amorphous Ta<sub>40</sub>W<sub>35</sub>Si<sub>25</sub> with one W atom replaced by Mg, mean over sites
functional: PBEsol on r²SCAN geometries
remark: not checked against measurements; a learned potential made the glass; only 1 site gave a value; sites were chosen for an easy hop of the host's atom
binding energy with an adjacent tungsten vacancy, positive when binding is favorable: -0.07 eV
activation barrier for a jump into an adjacent vacant W site: 1.49 eV
vacancy-hop activation energy relative to W self-diffusion (migration barrier difference minus binding energy): -1.18 eV

amorphous W<sub>36</sub>Si<sub>14</sub>N<sub>50</sub> with one W atom replaced by Sn, mean over sites
functional: PBEsol on r²SCAN geometries
remark: not checked against measurements; a learned potential made the glass; only 1 site gave a value; sites were chosen for an easy hop of the host's atom
binding energy with an adjacent tungsten vacancy, positive when binding is favorable: 0.55 eV
vacancy-hop activation energy relative to W self-diffusion (migration barrier difference minus binding energy): -0.71 eV

amorphous Ta<sub>40</sub>W<sub>35</sub>Si<sub>25</sub> with one W atom replaced by In, mean over sites
functional: PBEsol on r²SCAN geometries
remark: not checked against measurements; a learned potential made the glass; only 1 site gave a value; sites were chosen for an easy hop of the host's atom
binding energy with an adjacent tungsten vacancy, positive when binding is favorable: 0.09 eV
activation barrier for a jump into an adjacent vacant W site: 1.04 eV
vacancy-hop activation energy relative to W self-diffusion (migration barrier difference minus binding energy): -1.79 eV

amorphous W<sub>50</sub>Si<sub>20</sub>N<sub>30</sub> with one W atom replaced by Hf, mean over sites
functional: PBEsol on r²SCAN geometries
remark: not checked against measurements; a learned potential made the glass; some hops differ from the host atom's; only 2 sites gave a value; sites were chosen for an easy hop of the host's atom
binding energy with an adjacent tungsten vacancy, positive when binding is favorable: 0.21 eV
vacancy-hop activation energy relative to W self-diffusion (migration barrier difference minus binding energy): -0.78 eV

amorphous W<sub>50</sub>Si<sub>20</sub>N<sub>30</sub> with one W atom replaced by Li, mean over sites
functional: r2SCAN
remark: not checked against measurements; a learned potential made the glass; only 2 sites gave a value; sites were chosen for an easy hop of the host's atom
binding energy with an adjacent tungsten vacancy, positive when binding is favorable: 0.15 eV